{"compound": "rock-salt muriate of potash", "system": "(001) surface plane, 9.4 Å slab", "expt.": "bulk KCl (NaCl structure, Fm-3m): band gap 8.5 eV (approximate value)", "method": "r²SCAN", "calculated band gap [eV]": 5.80}
{"compound": "Te5Se3", "space_group": "Pm-3m", "method": "GGA-PBEsol", "mass density [g/cc]": 6.583, "mean distance to the closest neighbouring atom [Å]": 3.022, "lattice constant a [Å]": 6.043, "avg. distance from Te to its 6 NNs [Å]": 3.022, "avg. distance from Se to its 6 NNs [Å]": 3.022}
{"compound": "beta-gallium monotelluride", "system": "2D form, 4-layer", "method": "PBE+D3(BJ)", "cleavage energy E_cl [J/m^2]": 0.31}
{"compound": "ordered AlP0.5As0.5", "space_group": "R3m", "system": "neutral Al self-interstitial (Al_i), 28-atom supercell, referenced to the pure elements", "method": "SevenNet-l3i5 (machine-learned potential)", "defect formation enthalpy ΔH_f [eV]": 2.38}
{"compound": "CsCrCl3", "space_group": "C2/m", "system": "(100) surface, 18.6 Å film", "method": "r²SCAN", "remark": "not the ground state", "valence band maximum below the vacuum level [eV]": 3.57}
{"compound": "HfZr2TiN4", "space_group": "R3m", "method": "GGA-PBE", "average DOS within approximately ±0.4 eV of the Fermi level [states/eV per atom]": 0.358}
{"compound": "1T-niobium(IV) sulfide", "system": "+1% biaxial strain in the (0001) plane", "method": "r²SCAN", "average DOS within approximately ±0.4 eV of the Fermi level [states/eV per atom]": 0.501}
{"compound": "ordered CdBr1.5Cl0.5", "system": "2D form", "method": "r²SCAN", "mean distance to the closest neighbouring atom [Å]": 2.742, "thickness excluding van der Waals radii [Å]": 3.174, "lattice constant a [Å]": 7.939, "avg. distance from Br to its 3 NNs [Å]": 2.788}
{"compound": "Al3BN4", "system": "sheet", "method": "GGA-PBE", "mean distance to the closest neighbouring atom [Å]": 1.624, "thickness excluding van der Waals radii [Å]": 0.000, "lattice constant a [Å]": 5.956, "avg. distance from B to its 3 NNs [Å]": 1.522, "avg. distance from Al to its 3 NNs [Å]": 1.791}
{"compound": "CdZnSSe", "space_group": "P3m1", "system": "(11-20) surface plane, 8.2 Å slab", "method": "GGA-PBE", "valence band maximum below the vacuum level [eV]": 5.99}
{"compound": "Zr2RuFeSe2", "space_group": "R3m", "system": "(11-20) surface plane, 4.2 Å slab", "method": "GGA-PBE", "remark": "doubtful", "E_vac − E_CBM [eV]": 3.34}
{"compound": "HfVS4", "space_group": "C2/m", "method": "r2SCAN+D3(BJ)", "average DOS within approximately ±0.2 eV of the Fermi level [states/eV per atom]": 0.321, "electron spin polarization in an energy window around E_F [%]": 88.80, "highest spin magnetic moment among all atomic sites [Bohr magnetons]": 1.129}
{"compound": "RuCuAl3", "space_group": "I4mm", "method": "GGA-PBEsol", "remark": "doubtful", "average DOS within approximately ±0.4 eV of the Fermi level [states/eV per atom]": 0.296}
{"compound": "GeSi9C2", "space_group": "P1", "system": "neutral Si vacancy (site 9 of 9), 24-atom cell, from the pure elements", "method": "r2SCAN+SOC", "remark": "doubtful: it includes the strain energy of another functional's geometry", "defect formation enthalpy ΔH_f [eV]": 2.57}
{"compound": "AgAl6", "space_group": "C2/m", "system": "neutral Ag vacancy, 28-atom cell", "method": "GGA-PBEsol", "mean outward relaxation of the nearest neighbours around the defect [Å]": -0.056, "maximum change in position of a host atom [Å]": 0.080}
{"compound": "ScAlTaNbO8", "space_group": "P2", "method": "MACE-MPA-0 (machine-learned potential)", "G_VRH [GPa]": 70.33, "isotropic Young's modulus in the Voigt–Reuss–Hill (VRH) scheme [GPa]": 187.2, "highest Γ-point phonon frequency of the simulation cell [cm⁻¹]": 793.9, "alloy formation enthalpy from the P2 parent compounds Sc2TaNbO8 and Al2TaNbO8 [meV/atom]": 16.68}